First-principles data

We ran r2SCAN on rhombohedral titanium bismuth aluminum oxide Ti2BiAlO6 (space group No. 146) and found that its net magnetic moment μ is 0.18 μB per atom.